Simulation summary

The Y–Zn complex (Y_Al–Zn_Al) in AlN (charge state +1, total spin 1, approximate point group C1) was studied in PBEsol on HSE06 geometries, where its total spin population on the Al atoms equals 0.04 electrons, its total spin population on the N atoms equals 1.82 electrons, its total spin population on the Y atoms equals 0.04 electrons and its total spin population on the Zn atoms equals 0.10 electrons. Within PBEsol on HSE06 geometries, a Re dopant on an Al site in α-Al₂O₃ in R3̄c (charge state +1, total spin 3/2, approximate point group C3) is found to have a total spin population on the Al atoms of 0.08 electrons, a total spin population on the O atoms of 0.80 electrons and a total spin population on the Re atoms of 2.12 electrons. Al on Ti's site next to Mg on Ti's site in rutile TiO2 in P42/mnm (charge 0, spin 1/2, about C1 symmetry) was studied in HSE06 (remark: a lower, rearranged state exists), where its total spin population on the Al atoms equals 0.00 electrons, its total spin population on the Mg atoms equals 0.01 electrons, its total spin population on the O atoms equals 1.01 electrons and its total spin population on the Ti atoms equals -0.02 electrons. Within DD-PBE0 on HSE06 geometries, the Al–Ga complex (Al_Hf–Ga_Hf) in ordered Hf₀.₅Zr₀.₅O₂ in Pc (spin-1/2 center of approximate C1 symmetry in the -1 charge state, polar o-phase, Hf and Zr ordered on alternate (001) planes) (remark: this charge is never the stable one) is found to have a total spin population on the Al atoms of -0.01 electrons, a total spin population on the Ga atoms of 0.00 electrons, a total spin population on the Hf atoms of 0.00 electrons, a total spin population on the O atoms of 1.02 electrons and a total spin population on the Zr atoms of -0.01 electrons.